Calculated properties

clean (100) surface of TiN, reaction C3H9Si* + H2 → C3H10Si + H* at a full inhibitor layer of chlorotrimethylsilane (bound by SiMe3Cl → SiC3H9* + Cl*; 2.2 per nm²), 1.78 nm² surface unit cell / r2SCAN+rVV10 / Bader charge of the reacting Si atom at the transition state 2.14 e / Bader charge of the reacting C atom at the transition state -0.77 e
amorphous Ga2O3, O atom (bonded to 3 Ga; 2.66 Å from the defect) at interstitial H (charge -1; as H on metal; nearest metals Ga at 1.5 Å, Ga at 2.9 Å, Ga at 2.9 Å, Ga at 3.0 Å and Ga at 3.0 Å) / r2SCAN (remark: not checked against measurements; a learned potential made the glass; usually not the lowest form at this charge; includes a lasting rearrangement of the glass; without the cell's charged background, about 0.2 eV higher per unit of positive charge; with the core hole its sign may differ) / O 1s BE shift (initial state only) vs. mean O BE of the defect-free film -0.39 eV / initial-state contribution to the O 1s binding energy shift, referenced to the same atom with no defect present 0.21 eV
single Ag atom on free-standing 1H-MoS2 monolayer with a double O_S substitution at one S column / rev-vdW-DF2 on r2SCAN+rVV10 geometries (remark: the same calculation in r2SCAN+rVV10 missed its lab check) / maximum binding energy over all sites, relative to the free atom (positive = bound) 0.70 eV / relative energy of the permeation transition state (reference: isolated atom) 5.27 eV / energy of the lowest-energy site referenced to the adatom on the pristine sheet 0.02 eV / relative energy of the pass-through transition state (zero: adatom on pristine sheet) 5.98 eV
HI on unpassivated, bare Mo(110), coverage 0.89 per nm², reacted: split into I (on Mo) and H (on Mo), 1 I-H bond opened / RPBE (remark: the same calculation in r2SCAN+rVV10 missed its lab check; other products may be lower) / E_ads for reactive adsorption from the gas phase (negative if exothermic) -2.74 eV